Computed values

Calculations on Zn4GaAlAs2Se4 (space group C2) with r2SCAN with spin-orbit coupling yield an overall proportion of VBM spin polarization along one axis from r2SCAN of 99 %, a r2SCAN spin splitting at the conduction band minimum of 0.000 meV, a r²SCAN linear spin-splitting constant α_CBM of 0.02 eV Å, a relative weight of the Rashba component in the r2SCAN conduction-band-edge spin texture of 0.00 % and a valley splitting Δv of the valence band edge at the r²SCAN level of 0.000 meV.

With DD-RSH-CAM, we obtain for Si2P2H7 (space group P-1, #2) a computed electronic band gap of 4.85 eV.

With r²SCAN, we obtain for Mn2C (space group Pnnm, #58) a total magnetic moment per atom of 1.77 μB/atom.

Calculations on karrooite (Ti2MgO5) with r2SCAN+U yield a total magnetic moment per atom of 0.00 μB/atom.

With r²SCAN, we obtain for Re5In3Rb2O20 (space group C2/c, #15) (element: In) a main component Vzz of the indium EFG tensor of -3.30 10²¹ V/m², an asymmetry parameter of the electric field gradient at the indium site of 0.60, a nuclear quadrupole coupling constant of indium-115 of 61.6 MHz and a highest ¹¹⁵In NQR frequency of 10 MHz.

Calculations on Zr5Sc2O13 (space group R3, #146) with HSE yield a total magnetic moment per atom of 0.00 μB/atom.

Calculations on Zr6U2P9 (space group P-31m, #162) with r²SCAN yield a modulus of rigidity of 59 GPa and a Young's modulus of 149 GPa.

With r2SCAN+rVV10, we obtain for InMg2LiO4 (space group I-4m2, #119) a total magnetic moment per atom of 0.00 μB/atom.